Computed values

[r2SCAN+rVV10] α-cristobalite SiO2(101) surface with 4.9 single silanol groups per nm², band of the C-C stretch of CH2 bonded to two C (mixed with the bend of CH bonded to two C and Ir; the 4th highest in wavenumber of 4 such; one mode per cell) at the reacting site after the step O-H* + Ir(EtCp)(cod) → O-Ir(cod)* + EtCpH (cod = 1,5-cyclooctadiene), cell covering 1.6 square nanometres (remark: not checked against measurements; the product may have lower forms): integrated IR absorption intensity per cell, polarised along the surface normal = 1.3 km/mol